First-principles data

r²SCAN+rVV10 with HSE06 band edges gives Cmcm TlI(010) on Pm-3m BaSnO3(110) a valence band offset Ev(TlI) − Ev(BaSnO₃) of 1.85 eV.

r²SCAN+rVV10 with HSE06 band edges gives a CaCO₃(0001) [R3̄c]/MoSe₂(0001) [P6₃/mmc] stack a valence band offset Ev(CaCO₃) − Ev(MoSe₂) of -1.64 eV and a conduction band offset Ec(CaCO₃) − Ec(MoSe₂) of 4.10 eV.

r²SCAN+rVV10 with HSE06 band edges predicts that a Sb₂Se₃(100) [Pnma]/HgCdTe₂(100) [P4̄m2] [zincblende (110)] stack has a valence band offset Ev(Sb₂Se₃) − Ev(HgCdTe₂) of -0.18 eV and a conduction band offset Ec(Sb₂Se₃) − Ec(HgCdTe₂) of 0.73 eV.

r²SCAN+rVV10 with HSE06 band edges gives Fm-3m GeTe(110) on I4/mmm Pr2O2Te(103) (remark: 4f levels left out) a valence band offset Ev(GeTe) − Ev(Pr₂O₂Te) of 0.58 eV and a conduction band offset Ec(GeTe) − Ec(Pr₂O₂Te) of -1.39 eV.